DFT results

r²SCAN gives the Au-Sn compound AuSn (space group No. 123) an elastic constant C44 of 1.04 GPa.
r²SCAN gives the Rh-Sn compound RhSn<sub>2</sub> (space group No. 225) an elastic constant C44 of 32.16 GPa, a Poisson's ratio (Hill average) of 0.365, a longitudinal speed of sound in a polycrystal of 4.248 km/s, a transverse speed of sound in a polycrystal of 1.961 km/s and an elastic Debye temperature of 237.1 K.
PET-OMat-S (machine-learned potential) gives the Cr-Ni compound Cr<sub>8</sub>Ni (space group No. 139) an elastic constant C44 of 27.34 GPa, a Poisson's ratio (Hill average) of 0.387, a longitudinal speed of sound in a polycrystal of 6.047 km/s, a transverse speed of sound in a polycrystal of 2.601 km/s and an elastic Debye temperature of 387.5 K.
PET-OMAD-S (machine-learned potential) gives the lutetium molybdenum oxide Lu<sub>6</sub>MoO<sub>12</sub> (space group No. 148) (on the lattice of Sc6MoO12) an elastic constant C44 of 58.27 GPa, a Poisson's ratio (Hill average) of 0.359, a longitudinal speed of sound in a polycrystal of 5.285 km/s, a transverse speed of sound in a polycrystal of 2.477 km/s and an elastic Debye temperature of 371.6 K.
WC predicts that the magnesium tin telluride Mg<sub>2</sub>SnTe<sub>4</sub> (space group No. 121) (remark: doubtful: the differences between the cells may be largely numerical noise or rounding) has an elastic constant C44 of 16.00 GPa.
BEEF-vdW predicts that GeGaSbSe (space group No. 156) has an elastic constant C44 of 5.23 GPa.
PET-OMAD-S (machine-learned potential) predicts that the calcium copper cadmium phosphide Ca<sub>3</sub>Cu<sub>2</sub>Cd<sub>2</sub>P<sub>4</sub> (space group No. 164) (on the lattice of Ca3Cu2Zn2P4) has an elastic constant C44 of 51.47 GPa, a Poisson's ratio (Hill average) of 0.267, a longitudinal speed of sound in a polycrystal of 5.706 km/s, a transverse speed of sound in a polycrystal of 3.217 km/s and an elastic Debye temperature of 405.7 K.
EAM (force field) predicts that the Pt-Cu-Ni compound Pt<sub>12</sub>CuNi<sub>2</sub> (space group No. 87) has an elastic constant C44 of 96.35 GPa, a Poisson's ratio (Hill average) of 0.378, a longitudinal speed of sound in a polycrystal of 4.335 km/s, a transverse speed of sound in a polycrystal of 1.922 km/s and an elastic Debye temperature of 267.1 K.
MACE-MPA-0 (machine-learned potential) predicts that SrNa₄CSe (space group P-6m2) (remark: doubtful: it relaxed to a cell whose proportions differ from the given one's by over 8%) has an elastic constant C44 of 2.85 GPa and a Poisson's ratio (Hill average) of 0.453.
r²SCAN predicts that the nickel cobalt silicide Ni<sub>2</sub>CoSi (space group No. 216) has an elastic constant C44 of 135.0 GPa and a Poisson's ratio (Hill average) of 0.422.
PET-OMat-S (machine-learned potential) gives the Hf-Au-In compound Hf<sub>4</sub>AuIn<sub>3</sub> (space group No. 139) an elastic constant C44 of 71.31 GPa, a Poisson's ratio (Hill average) of 0.327, a longitudinal speed of sound in a polycrystal of 3.582 km/s, a transverse speed of sound in a polycrystal of 1.818 km/s and an elastic Debye temperature of 219.9 K.
GGA-PBEsol gives the indium vanadium copper oxide InV<sub>4</sub>Cu<sub>3</sub>O<sub>12</sub> (space group No. 204) an elastic constant C44 of 82.68 GPa, a largest spin moment on one atom of 0.428 μB, a Poisson's ratio (Hill average) of 0.314, a longitudinal speed of sound in a polycrystal of 7.644 km/s, a transverse speed of sound in a polycrystal of 3.982 km/s and an elastic Debye temperature of 626.6 K.
MACE-MPA-0 (machine-learned potential) predicts that the strontium rhodium oxide SrRh<sub>2</sub>O<sub>6</sub> (space group No. 162) has an elastic constant C44 of 22.95 GPa, a Poisson's ratio (Hill average) of 0.330, a longitudinal speed of sound in a polycrystal of 4.961 km/s, a transverse speed of sound in a polycrystal of 2.499 km/s and an elastic Debye temperature of 343.1 K.
MACE-MPA-0 (machine-learned potential) predicts that Cd3MgS2Se2 (space group R-3m) has an elastic constant C44 of 30.05 GPa, a Poisson's ratio (Hill average) of 0.297, a longitudinal speed of sound in a polycrystal of 4.337 km/s, a transverse speed of sound in a polycrystal of 2.331 km/s and an elastic Debye temperature of 278.3 K.
MACE-MPA-0 (machine-learned potential) predicts that the Co-Pt-Ni compound CoPt<sub>12</sub>Ni<sub>3</sub> (space group No. 123) has an elastic constant C44 of 100.8 GPa, a Poisson's ratio (Hill average) of 0.351, a longitudinal speed of sound in a polycrystal of 4.378 km/s, a transverse speed of sound in a polycrystal of 2.096 km/s and an elastic Debye temperature of 286.8 K.
MACE-MPA-0 (machine-learned potential) gives the Pd-Cu-In compound Pd<sub>2</sub>CuIn (space group No. 123) an elastic constant C44 of 75.01 GPa, a Poisson's ratio (Hill average) of 0.324, a longitudinal speed of sound in a polycrystal of 4.377 km/s, a transverse speed of sound in a polycrystal of 2.234 km/s and an elastic Debye temperature of 297.2 K.
PET-OMAD-S+D3(BJ) (machine-learned potential) gives LiCd2InSe4 (space group I-42m) an elastic constant C44 of 20.01 GPa, a Poisson's ratio (Hill average) of 0.363, a longitudinal speed of sound in a polycrystal of 3.431 km/s, a transverse speed of sound in a polycrystal of 1.591 km/s and an elastic Debye temperature of 180.2 K.
r²SCAN predicts that FeCo6Ge (space group P-6m2) has an elastic constant C44 of 52.19 GPa, a largest spin moment on one atom of 2.921 μB and an orbital moment of the most magnetic element of 0.065 μB.
SevenNet-0 (machine-learned potential) predicts that the Mo-Co compound Mo<sub>2</sub>Co (space group No. 140) has an elastic constant C44 of 34.86 GPa, a Poisson's ratio (Hill average) of 0.424, a longitudinal speed of sound in a polycrystal of 5.346 km/s, a transverse speed of sound in a polycrystal of 1.946 km/s and an elastic Debye temperature of 271.6 K.
PET-OMAD-S (machine-learned potential) predicts that Mg6GaAl (space group P4/mmm) has an elastic constant C44 of 26.94 GPa, a Poisson's ratio (Hill average) of 0.265, a longitudinal speed of sound in a polycrystal of 5.391 km/s, a transverse speed of sound in a polycrystal of 3.048 km/s and an elastic Debye temperature of 370.2 K.
MACE-MPA-0 (machine-learned potential) gives SrPtPb6 (space group P4/mmm) an elastic constant C44 of 1.54 GPa and a Poisson's ratio (Hill average) of 0.422.
PET-OMat-S (machine-learned potential) gives Cd<sub>2</sub>Hg<sub>4</sub>S<sub>5</sub>Se (space group No. 156) an elastic constant C44 of 14.03 GPa, a Poisson's ratio (Hill average) of 0.349, a longitudinal speed of sound in a polycrystal of 3.306 km/s, a transverse speed of sound in a polycrystal of 1.591 km/s and an elastic Debye temperature of 176.8 K.
EAM (force field) predicts that the Pt-Al compound Pt<sub>4</sub>Al (space group No. 87) has an elastic constant C44 of 75.15 GPa, a Poisson's ratio (Hill average) of 0.389, a longitudinal speed of sound in a polycrystal of 4.327 km/s, a transverse speed of sound in a polycrystal of 1.847 km/s and an elastic Debye temperature of 252.0 K.
PET-OMat-S (machine-learned potential) predicts that the Zr-Pd-Au compound ZrPd<sub>4</sub>Au<sub>4</sub> (space group No. 139) has an elastic constant C44 of 57.77 GPa, a Poisson's ratio (Hill average) of 0.355, a longitudinal speed of sound in a polycrystal of 3.836 km/s, a transverse speed of sound in a polycrystal of 1.817 km/s and an elastic Debye temperature of 236.9 K.
PET-MAD-S 1.6 (machine-learned potential) predicts that the gold copper titanium telluride Au<sub>2</sub>CuTiTe<sub>4</sub> (space group No. 121) has an elastic constant C44 of 4.87 GPa and a Poisson's ratio (Hill average) of 0.464.
SevenNet-0 (machine-learned potential) predicts that CaMg<sub>2</sub>As<sub>2</sub>O<sub>8</sub> (space group No. 148) has an elastic constant C44 of 26.72 GPa, a Poisson's ratio (Hill average) of 0.288, a longitudinal speed of sound in a polycrystal of 5.247 km/s, a transverse speed of sound in a polycrystal of 2.862 km/s and an elastic Debye temperature of 413.1 K.
PET-OMat-S (machine-learned potential) gives the Ti-Ni-Cd-Ga compound Ti<sub>2</sub>Ni<sub>4</sub>CdGa (space group No. 123) an elastic constant C44 of 51.37 GPa, a Poisson's ratio (Hill average) of 0.381, a longitudinal speed of sound in a polycrystal of 4.943 km/s, a transverse speed of sound in a polycrystal of 2.164 km/s and an elastic Debye temperature of 304.7 K.
MACE-MPA-0 (machine-learned potential) predicts that the barium lutetium selenide Ba<sub>3</sub>Lu<sub>2</sub>Se<sub>6</sub> (space group No. 139) has an elastic constant C44 of 6.02 GPa, a Poisson's ratio (Hill average) of 0.382, a longitudinal speed of sound in a polycrystal of 3.148 km/s, a transverse speed of sound in a polycrystal of 1.374 km/s and an elastic Debye temperature of 143.2 K.
GGA-PBEsol predicts that Hg<sub>5</sub>ZnS<sub>4</sub>Te<sub>2</sub> (space group No. 156) has an elastic constant C44 of 12.18 GPa, a Poisson's ratio (Hill average) of 0.377, a longitudinal speed of sound in a polycrystal of 3.103 km/s, a transverse speed of sound in a polycrystal of 1.381 km/s and an elastic Debye temperature of 154.1 K.
PET-OMat-S (machine-learned potential) gives the gallium cobalt fluoride GaCoF<sub>6</sub> (space group No. 148) an elastic constant C44 of 50.71 GPa, a Poisson's ratio (Hill average) of 0.117, a longitudinal speed of sound in a polycrystal of 4.421 km/s, a transverse speed of sound in a polycrystal of 2.911 km/s and an elastic Debye temperature of 409.1 K.
EAM (force field) gives Au3Pd (space group I4/mmm) (on the lattice of Au3Cu) an elastic constant C44 of 64.44 GPa, a Poisson's ratio (Hill average) of 0.401, a longitudinal speed of sound in a polycrystal of 3.769 km/s, a transverse speed of sound in a polycrystal of 1.534 km/s and an elastic Debye temperature of 206.4 K.
PET-MAD-S 1.6 (machine-learned potential) gives the Ag-Ga-Sn compound AgGa<sub>6</sub>Sn (space group No. 123) an elastic constant C44 of 1.31 GPa and a Poisson's ratio (Hill average) of 0.471.